## orthorhombic CoFeO(PO₄) (Pnma, no. 62)
r2SCAN+U results
largest altermagnetic splitting: 0.14 eV
mean altermagnetic splitting: 0.016 eV
lead of the best altermagnetic order over the best other: 9.2 meV per magnetic atom

## Na2FeO3 (Cmc21)
r2SCAN results
largest altermagnetic splitting: 0.11 eV
mean altermagnetic splitting: 0.018 eV
lead of the best altermagnetic order over the best other: 1.9 meV per magnetic atom